Simulation summary

Compound  Space group  Case  Method  Remark  Result
bixbyite indium oxide  Ia-3  W_{In} defect, indium site of C2 point symmetry, charge q = +3, scattering from mobile carriers omitted, [defect] = 1 × 10²⁶ m⁻³  r2SCAN + T-matrix and Boltzmann transport  this method missed its lab check on dopants that give free carriers; the defect's scattering is probably a little low  mean defect scattering rate of 0.5 THz phonons 0.075 ns⁻¹; mean defect scattering rate of 1 THz phonons 1.2 ns⁻¹; mean defect scattering rate of 1.5 THz phonons 6.3 ns⁻¹; mean defect scattering rate of 2 THz phonons 28 ns⁻¹; mean defect scattering rate of 3 THz phonons 120 ns⁻¹; mean defect scattering rate of 4 THz phonons 120 ns⁻¹
C (carbon)  Fd-3m  Zr_{C} defect, electrically neutral, 1x10^20 defects/cc  HSE06 (partly with r2SCAN force constants) + T-matrix and Boltzmann transport  the same calculation in r2SCAN missed its lab check; from a small supercell, whose images affect the defect strongly  mean defect scattering rate of 4 THz phonons 5.6 ns⁻¹; mean defect scattering rate of 6 THz phonons 280 ns⁻¹; mean defect scattering rate of 8 THz phonons 510 ns⁻¹; mean defect scattering rate of 12 THz phonons 85 ns⁻¹; mean defect scattering rate of 16 THz phonons 150 ns⁻¹; mean defect scattering rate of 24 THz phonons 150 ns⁻¹
baddeleyite-type hafnium oxide  -  Fe_{i} defect, charge state +3, 3 unpaired electrons, free-carrier scattering neglected, defect concentration 1 × 10²⁰ cm⁻³  HSE06 (partly with r2SCAN force constants) + T-matrix and Boltzmann transport  the same calculation in r2SCAN missed its lab check on dopants that give free carriers; the defect's scattering is probably a little low; leaves out scattering by the defect's spin or reorientation; the host's anharmonic force constants fit less well than usual  mean defect scattering rate of 1.5 THz phonons 6.4 ns⁻¹; mean defect scattering rate of 2 THz phonons 20 ns⁻¹; mean defect scattering rate of 3 THz phonons 80 ns⁻¹; mean defect scattering rate of 4 THz phonons 110 ns⁻¹; mean defect scattering rate of 6 THz phonons 130 ns⁻¹; mean defect scattering rate of 8 THz phonons 120 ns⁻¹
zinc-blende indium phosphide  F-43m  Bi_{P} defect, electrically neutral, 1x10^20 defects/cc  PBEsol (partly with r2SCAN force constants) + T-matrix and Boltzmann transport  the same calculation in r2SCAN missed its lab check  mean defect scattering rate of 0.5 THz phonons 0.22 ns⁻¹; mean defect scattering rate of 1 THz phonons 58 ns⁻¹; mean defect scattering rate of 1.5 THz phonons 39 ns⁻¹; mean defect scattering rate of 2 THz phonons 43 ns⁻¹; mean defect scattering rate of 3 THz phonons 5.2 ns⁻¹